non-crystalline Ga-Zn oxide of metal composition Ga:Zn = 5:1, Ga atom (bonded to 4 O; 3.96 Å from the defect) at interstitial H (charge -1; as a hydroxyl; nearest metals Ga at 2.4 Å, Ga at 2.6 Å, Zn at 2.6 Å, Ga at 2.7 Å and Zn at 2.9 Å) / LAK on r2SCAN geometries (remark: such values missed their lab check; a learned potential made the glass; metals trap two of the electrons; includes a lasting rearrangement of the glass) / ⁷¹Ga QCC (C_Q) 10.6 MHz
reaction Rh(EtCp)(chd)(g) + 69/2 O3(g) → Rh(s) + 13 CO2(g) + 69/2 O2(g) + 17/2 H2O(g), chd: 1,3-cyclohexadiene / r2SCAN+rVV10//rev-vdW-DF2 (remark: this method missed its lab check, putting depositions too far uphill) / ΔE_elec of reaction -133.14 eV / Δ_rG at 200 °C, p_i = 1 bar for every gas -146.83 eV / Δ_rG at 300 °C, p_i = 1 bar for every gas -149.81 eV / Δ_rG at 400 °C, p_i = 1 bar for every gas -152.71 eV
baddeleyite-type hafnia, In_Hf-Ti_Hf, charge 0, spin 1/2, about C1 symmetry, nucleus: O with 1 Ti at 2.05 Å, 1 Hf at 2.21 Å and 1 In at 2.34 Å, with the most spin / DFT-HSE06 (remark: a lower, rearranged state exists) / p contribution to the site's PAW-sphere spin magnetisation 0.683 electrons
Mg on Hf's site in a stack of amorphous HfO2 between Ru(0001) electrodes, 2.9 Å from the outermost electrode layer at interface 1, site with 5 O + 3 Ru nearest neighbours, areal density 10.5×10¹³ cm⁻² / DFT-PBEsol (remark: one site in one model; includes a wider rearrangement of the stack; not checked against measurements) / defect formation energy with E_F at the electrode Fermi level, relative to bulk hcp Mg and hcp Hf 2.11 eV
the reaction Ru(acac)2(CO)2* → Ru(acac)(CO)2* + acac* on Ru(10-15) precovered with 5.9 O per nm², 1.69 nm² cell, acac: acetylacetonate / optB88-vdW//rev-vdW-DF2 (remark: the same calculation in rev-vdW-DF2 missed its lab check on clean surfaces' barriers; the layer rearranges into a higher form than its reference, and a lower one may exist; the search may have missed a lower arrangement of the layer; the clean surface was searched harder than the layer; DFT didn't follow the whole path; the clean surface's value is doubtful; it binds differently on the clean surface) / ΔE_TS relative to the clean surface (gas-phase reference for both) 2.28 eV
beta-silicon nitride, C_N-Si_N, charge -1, spin 1/2, on the N site with 3 Si at a mean 1.73 Å and the N site with 3 Si at a mean 1.73 Å, about C1 symmetry, nucleus: Si with 4 N at 1.69 to 1.73 Å, 2.99 Å from the atom with the most spin / DD-PBE0 on HSE06 geometries (remark: this charge is never the stable one; the isotropic part lacks core polarization) / ²⁹Si Fermi contact term -47.6 MHz / b(²⁹Si) (A∥ = a + 2b) -1.72 MHz
gas-phase protolysis Pt(CH3)(cod)I + HI → Pt(cod)I2 + CH4, cod: 1,5-cyclooctadiene / ωB97X-D3(BJ) / Δ_rS(298 K, 1 bar) -16.9 J/(mol K) / change in zero-point energy on reaction 8.8 kJ/mol
substitution equilibrium [TiO(OH)4]²⁻ + C3H6O3 ⇄ [TiO(C3H4O3)(OH)2]²⁻ + 2 H2O in aqueous medium, ligand, in any protonation state: L-lactate / PBE0-D3(BJ)/SMD//B3LYP-D4 with no outer waters (remark: not checked against measurements, and ωB97M-V/SMD's mean absolute error on binding constants is 9.3 log units) / common logarithm of the reaction equilibrium constant at 25 °C 16.0